First-principles data

La₂Ni₈AlGa in P-6m2, #187, under +6.75% shear between [1-100] and [0001] by DFT (PBE) => density of states within about 0.4 eV of the Fermi energy 0.674 states/eV per atom
WNbAl₁₀ in P312, #149 by DFT (PBEsol) (remark: doubtful) => density of states within about 0.4 eV of the Fermi energy 0.293 states/eV per atom
ordered TiGe₀.₂₅Si₁.₇₅ in C2, #5, [010] axis strained uniaxially by -3.6% by DFT-LDA => density of states within about 0.4 eV of the Fermi energy 0.354 states/eV per atom
Ta₄NbV₃C₄ in Pm, #6 by r2SCAN meta-GGA => density of states within about 0.4 eV of the Fermi energy 0.391 states/eV per atom